Computed values

Crystal, System, Functional, Remark, Result
GeCl4 on Ru(0001)-(1×1)-H with H in fcc hollow sites, "coverage 0.99 × 10¹⁴ cm⁻², molecular state", r2SCAN+rVV10, -, deformation energy of the surface 0.00 eV; deformation energy of the adsorbate 0.00 eV; interaction energy of the deformed adsorbate and surface -0.46 eV; nonlocal dispersion term of the adsorption energy -0.37 eV; zero-point energy change on adsorption 0.01 eV; highest harmonic wavenumber of the adsorbate 451 cm-1
"HNMe2 adsorbed on Si(100)-(2×1), with one NH2 and one H on each dimer, and every NH2 on the same side of the row", "coverage 0.85 per nm², intact", r2SCAN+rVV10, -, deformation energy of the surface 0.05 eV; deformation energy of the adsorbate 0.00 eV; interaction energy of the deformed adsorbate and surface -0.54 eV; nonlocal dispersion term of the adsorption energy -0.16 eV
hexafluorobutadiene adsorbed on α-cristobalite SiO2(101) with 4.9 Si-CH3 per nm², "coverage 0.61 per nm², intact", r2SCAN+rVV10, "at best metastable, as a reacted form is lower in r2SCAN+rVV10", deformation energy of the surface 0.01 eV; deformation energy of the adsorbate 0.00 eV; interaction energy of the deformed adsorbate and surface -0.34 eV; nonlocal dispersion term of the adsorption energy -0.27 eV
atomic chlorine on an amorphous Ta2O5 surface with 4.7 OH groups per nm², coverage of 0.79 × 10¹⁴ cm⁻², r2SCAN+rVV10, "one small patch, and a learned potential made the glass; the surface is metastable, as it has a lower form", deformation energy of the surface 2.70 eV; interaction energy of the deformed adsorbate and surface -3.66 eV; nonlocal dispersion term of the adsorption energy -0.09 eV; zero-point energy change on adsorption 0.03 eV; highest harmonic wavenumber of the adsorbate 281 cm-1
adsorbed H2O2 on bare Co(0001), "coverage 1.19 × 10¹⁴ cm⁻², molecular state", r2SCAN+rVV10, "at best metastable, as a reacted form is lower in r2SCAN+rVV10", deformation energy of the surface 0.07 eV; deformation energy of the adsorbate 0.02 eV; interaction energy of the deformed adsorbate and surface -0.76 eV; nonlocal dispersion term of the adsorption energy -0.19 eV; zero-point energy change on adsorption 0.02 eV; highest harmonic wavenumber of the adsorbate 3654 cm-1
"Zr(NMe2)4 adsorbed on hydroxylated monoclinic HfO2(-111), with 2.3 terminal OH, 2.3 bridging OH and 2.3 H2O per nm²", "coverage 0.76 × 10¹⁴ cm⁻², molecular state", r2SCAN+rVV10, "at best metastable, as a reacted form is lower in r2SCAN+rVV10", deformation energy of the surface 2.25 eV; deformation energy of the adsorbate 2.84 eV; interaction energy of the deformed adsorbate and surface -6.86 eV; nonlocal dispersion term of the adsorption energy -1.13 eV
SF4/NiAl(110) adsorption system with a bare substrate, "coverage 1.08 × 10¹⁴ cm⁻², molecular state", r2SCAN+rVV10, "at best metastable, as a reacted form is lower in r2SCAN+rVV10", deformation energy of the surface 0.00 eV; deformation energy of the adsorbate 0.01 eV; interaction energy of the deformed adsorbate and surface -0.34 eV; nonlocal dispersion term of the adsorption energy -0.20 eV; zero-point energy change on adsorption 0.00 eV; highest harmonic wavenumber of the adsorbate 817 cm-1
"octafluorocyclobutane adsorbed on hydroxylated wurtzite ZnO(10-10), with 3.0 terminal OH, 3.0 bridging OH and 3.0 H2O per nm²", "coverage 0.75 × 10¹⁴ cm⁻², molecular state", r2SCAN+rVV10, -, deformation energy of the surface 0.01 eV; deformation energy of the adsorbate 0.02 eV; interaction energy of the deformed adsorbate and surface -0.59 eV; nonlocal dispersion term of the adsorption energy -0.35 eV
"HfI4 adsorbed on amorphous Si2N2O with 1.7 NH2, 3.4 OH and 3.4 NH per nm²", "coverage 0.85 per nm², intact", r2SCAN+rVV10, "one small patch, and a learned potential made the glass; the surface is metastable, as it has a lower form; a bond of the surface opens", deformation energy of the surface 1.39 eV; deformation energy of the adsorbate 0.83 eV; interaction energy of the deformed adsorbate and surface -3.84 eV; nonlocal dispersion term of the adsorption energy -0.56 eV; zero-point energy change on adsorption 0.01 eV; highest harmonic wavenumber of the adsorbate 189 cm-1
GeH4 on non-crystalline Al2O3 with 7.2 F per nm², "coverage 0.90 × 10¹⁴ cm⁻², molecular state", r2SCAN+rVV10, "one small patch, and a learned potential made the glass; the surface is metastable, as it has a lower form", deformation energy of the surface 0.11 eV; deformation energy of the adsorbate 0.06 eV; interaction energy of the deformed adsorbate and surface -0.64 eV; nonlocal dispersion term of the adsorption energy -0.16 eV; zero-point energy change on adsorption 0.06 eV; highest harmonic wavenumber of the adsorbate 2228 cm-1
CF adsorbed on the clean Si-Co-Si-terminated CoSi2(111) surface, "coverage 0.91 × 10¹⁴ cm⁻², molecular state", r2SCAN+rVV10, "at best metastable, as a reacted form is lower in r2SCAN+rVV10; a bond of the surface opens", deformation energy of the surface 0.87 eV; deformation energy of the adsorbate 0.24 eV; interaction energy of the deformed adsorbate and surface -5.47 eV; nonlocal dispersion term of the adsorption energy -0.19 eV; zero-point energy change on adsorption 0.09 eV; highest harmonic wavenumber of the adsorbate 938 cm-1
"MeSH adsorbed on TiN(111), with a full layer of O in the places of the next N, and H on one O in three", "coverage 1.08 × 10¹⁴ cm⁻², molecular state", r2SCAN+rVV10, an idealized termination, deformation energy of the surface 0.04 eV; deformation energy of the adsorbate 0.01 eV; interaction energy of the deformed adsorbate and surface -0.63 eV; nonlocal dispersion term of the adsorption energy -0.20 eV; zero-point energy change on adsorption 0.04 eV; highest harmonic wavenumber of the adsorbate 3137 cm-1
"HfI4 adsorbed on 4H-SiC(0001), with one OH on each top Si atom", "coverage 1.02 per nm², intact", r2SCAN+rVV10, an idealized termination, deformation energy of the surface 1.49 eV; deformation energy of the adsorbate 3.44 eV; interaction energy of the deformed adsorbate and surface -5.73 eV; nonlocal dispersion term of the adsorption energy -0.80 eV; zero-point energy change on adsorption 0.02 eV; highest harmonic wavenumber of the adsorbate 169 cm-1
PH3 on rutile-phase SnO2(110) bearing 4.7 singly coordinated OH and 4.7 bridging OH per nm², "coverage 0.78 × 10¹⁴ cm⁻², molecular state", r2SCAN+rVV10, -, deformation energy of the surface 0.05 eV; deformation energy of the adsorbate 0.01 eV; interaction energy of the deformed adsorbate and surface -0.36 eV; nonlocal dispersion term of the adsorption energy -0.14 eV; zero-point energy change on adsorption 0.05 eV; highest harmonic wavenumber of the adsorbate 2438 cm-1
"PCl3/C54-TiSi2(001), clean surface", "coverage 0.64 × 10¹⁴ cm⁻², molecular state", r2SCAN+rVV10, "the thin slab distorts; the surface is metastable, as it has a lower form; at best metastable, as a reacted form is lower in r2SCAN+rVV10", deformation energy of the surface 0.09 eV; deformation energy of the adsorbate 0.05 eV; interaction energy of the deformed adsorbate and surface -1.50 eV; nonlocal dispersion term of the adsorption energy -0.36 eV; zero-point energy change on adsorption 0.01 eV; highest harmonic wavenumber of the adsorbate 436 cm-1
Hf(NMe2)4 adsorbed on β-Si3N4(0001) with 6.0 OH and 6.0 NH per nm², "coverage 0.67 per nm², intact", r2SCAN+rVV10, "the surface is metastable, as it has a lower form; at best metastable, as a reacted form is lower in r2SCAN+rVV10", deformation energy of the surface 0.52 eV; deformation energy of the adsorbate 0.20 eV; interaction energy of the deformed adsorbate and surface -1.76 eV; nonlocal dispersion term of the adsorption energy -0.66 eV
HNMe2 adsorbed on bare bixbyite In2O3(111), "coverage 0.56 × 10¹⁴ cm⁻², molecular state", r2SCAN+rVV10, -, deformation energy of the surface 0.15 eV; deformation energy of the adsorbate 0.02 eV; interaction energy of the deformed adsorbate and surface -1.60 eV; nonlocal dispersion term of the adsorption energy -0.32 eV
"aniline adsorbed on chlorinated rutile TiO2(110), with 2.6 terminal Cl and 2.6 bridging Cl per nm²", "coverage 0.87 × 10¹⁴ cm⁻², molecular state", r2SCAN+rVV10, -, deformation energy of the surface 0.43 eV; deformation energy of the adsorbate 0.09 eV; interaction energy of the deformed adsorbate and surface -2.21 eV; nonlocal dispersion term of the adsorption energy -0.53 eV
CF2 precursor or reactant on an unpassivated α-MoO3(010) surface, "coverage 0.77 × 10¹⁴ cm⁻², molecular state", r2SCAN+rVV10, "electrons probably enter the slab's conduction band, so it's sensitive to the cell and method", deformation energy of the surface 4.39 eV; deformation energy of the adsorbate 0.09 eV; interaction energy of the deformed adsorbate and surface -6.82 eV; nonlocal dispersion term of the adsorption energy -0.20 eV; zero-point energy change on adsorption 0.15 eV; highest harmonic wavenumber of the adsorbate 1164 cm-1
adsorbed HCl on Ge(111):Cl with every surface Ge site bearing one Cl, "coverage 0.80 × 10¹⁴ cm⁻², molecular state", r2SCAN+rVV10, -, deformation energy of the surface 0.00 eV; deformation energy of the adsorbate 0.00 eV; interaction energy of the deformed adsorbate and surface -0.16 eV; nonlocal dispersion term of the adsorption energy -0.07 eV; zero-point energy change on adsorption 0.02 eV; highest harmonic wavenumber of the adsorbate 2921 cm-1
NF3 on AlN(0001) with 75% of top Al sites capped by NH2 and 25% by NH3, "coverage 1.00 × 10¹⁴ cm⁻², molecular state", r2SCAN+rVV10, the slab has an unscreened polarization field, deformation energy of the surface 0.00 eV; deformation energy of the adsorbate 0.00 eV; interaction energy of the deformed adsorbate and surface -0.20 eV; nonlocal dispersion term of the adsorption energy -0.13 eV; zero-point energy change on adsorption 0.01 eV; highest harmonic wavenumber of the adsorbate 1036 cm-1
adsorbed SOCl2 on bare Rh(111), "coverage 1.01 × 10¹⁴ cm⁻², molecular state", r2SCAN+rVV10, "at best metastable, as a reacted form is lower in r2SCAN+rVV10", deformation energy of the surface 0.12 eV; deformation energy of the adsorbate 0.20 eV; interaction energy of the deformed adsorbate and surface -1.91 eV; nonlocal dispersion term of the adsorption energy -0.46 eV; zero-point energy change on adsorption 0.00 eV; highest harmonic wavenumber of the adsorbate 1009 cm-1
H2S on hydroxylated bixbyite Y2O3(111) with 3.1 bridging OH per nm², "coverage 0.52 × 10¹⁴ cm⁻², molecular state", r2SCAN+rVV10, "at best metastable, as a reacted form is lower in r2SCAN+rVV10", deformation energy of the surface 0.08 eV; deformation energy of the adsorbate 0.07 eV; interaction energy of the deformed adsorbate and surface -0.81 eV; nonlocal dispersion term of the adsorption energy -0.14 eV; zero-point energy change on adsorption 0.05 eV; highest harmonic wavenumber of the adsorbate 2495 cm-1
Cl2 on free-standing monolayer MoS2 with 1/16 of the top-layer S atoms removed, "coverage 0.72 × 10¹⁴ cm⁻², molecular state", r2SCAN+rVV10, "at best metastable, as a reacted form is lower in r2SCAN+rVV10", deformation energy of the surface 0.00 eV; deformation energy of the adsorbate 0.02 eV; interaction energy of the deformed adsorbate and surface -0.28 eV; nonlocal dispersion term of the adsorption energy -0.13 eV; zero-point energy change on adsorption 0.01 eV; highest harmonic wavenumber of the adsorbate 456 cm-1
"TiBr4 on Ir(111) precovered with 0.25 ML O in fcc sites, (2×2) cell", "coverage 0.98 × 10¹⁴ cm⁻², molecular state", r2SCAN+rVV10, "at best metastable, as a reacted form is lower in r2SCAN+rVV10; a bond of the surface opens", deformation energy of the surface 2.33 eV; deformation energy of the adsorbate 2.39 eV; interaction energy of the deformed adsorbate and surface -7.82 eV; nonlocal dispersion term of the adsorption energy -0.92 eV; zero-point energy change on adsorption 0.02 eV; highest harmonic wavenumber of the adsorbate 797 cm-1
"AlCl3 adsorbed on bare tetragonal W2N(001), of the β-Mo2N type", "coverage 0.68 per nm², intact", r2SCAN+rVV10, "the surface is metastable, as it has a lower form; at best metastable, as a reacted form is lower in r2SCAN+rVV10", deformation energy of the surface 0.37 eV; deformation energy of the adsorbate 3.37 eV; interaction energy of the deformed adsorbate and surface -7.51 eV; nonlocal dispersion term of the adsorption energy -0.60 eV; zero-point energy change on adsorption 0.01 eV; highest harmonic wavenumber of the adsorbate 345 cm-1
"NH3/m-ZrO2(-111) adsorption system, fluorinated surface with 18.0 fluorine atoms/nm²", "coverage 0.75 × 10¹⁴ cm⁻², molecular state", r2SCAN+rVV10, "the surface is metastable, as it has a lower form; a bond of the surface opens", deformation energy of the surface 0.54 eV; deformation energy of the adsorbate 0.01 eV; interaction energy of the deformed adsorbate and surface -1.90 eV; nonlocal dispersion term of the adsorption energy -0.17 eV; zero-point energy change on adsorption 0.14 eV; highest harmonic wavenumber of the adsorbate 3540 cm-1
"Hf(NEt2)4 adsorbed on Si0.5Ge0.5(100)-(2×1), with one H on each dimer atom", "coverage 0.41 × 10¹⁴ cm⁻², molecular state", r2SCAN+rVV10, one random arrangement of the alloy, deformation energy of the surface 0.01 eV; deformation energy of the adsorbate 0.05 eV; interaction energy of the deformed adsorbate and surface -0.85 eV; nonlocal dispersion term of the adsorption energy -0.67 eV
HCl on GaN(10-10) with full NH2 coverage of the top Ga atoms and full H coverage of the top N atoms (one per atom), "coverage 1.01 × 10¹⁴ cm⁻², molecular state", r2SCAN+rVV10, "at best metastable, as a reacted form is lower in r2SCAN+rVV10", deformation energy of the surface 0.01 eV; deformation energy of the adsorbate 0.00 eV; interaction energy of the deformed adsorbate and surface -0.22 eV; nonlocal dispersion term of the adsorption energy -0.11 eV; zero-point energy change on adsorption 0.04 eV; highest harmonic wavenumber of the adsorbate 2910 cm-1
HfCl4 adsorbed on bare amorphous InGaZnO4, "coverage 0.86 per nm², intact", r2SCAN+rVV10, "one small patch, and a learned potential made the glass", deformation energy of the surface 1.30 eV; deformation energy of the adsorbate 2.57 eV; interaction energy of the deformed adsorbate and surface -7.68 eV; nonlocal dispersion term of the adsorption energy -0.59 eV; zero-point energy change on adsorption 0.03 eV; highest harmonic wavenumber of the adsorbate 366 cm-1
"AlCl3 adsorbed on Pt(111), with a quarter layer of O in fcc hollows (2×2)", "coverage 0.94 per nm², intact", r2SCAN+rVV10, -, deformation energy of the surface 0.27 eV; deformation energy of the adsorbate 0.73 eV; interaction energy of the deformed adsorbate and surface -3.09 eV; nonlocal dispersion term of the adsorption energy -0.51 eV; zero-point energy change on adsorption 0.03 eV; highest harmonic wavenumber of the adsorbate 658 cm-1
B2H6 adsorbed on a free sheet of graphene, "coverage 0.77 per nm², intact", r2SCAN+rVV10, -, deformation energy of the surface 0.00 eV; deformation energy of the adsorbate 0.00 eV; interaction energy of the deformed adsorbate and surface -0.24 eV; nonlocal dispersion term of the adsorption energy -0.15 eV